First-principles data

crystal & symmetry & functional & atomic volume [A^3/atom] \\
\hline
CPV$_{3}$ & Cmcm, #63 & PBEsol & 11 \\